Al1 S1 (P-3m1, no. 164) by revPBE0 -> theoretical smallest direct gap 3.873 eV
Ag1 Cd1 Na1 S1 Se1 (P3m1, no. 156) by HSE06 hybrid DFT -> theoretical smallest direct gap 0.734 eV